Crystal & Symmetry & System & Theory & Work function φ [eV] \\
\hline
tetragonal NbCo$_3$Al$_2$ & P4/mmm & (101) surface plane, 10.6 Å thick film & r2SCAN+rVV10 & 4.2 \\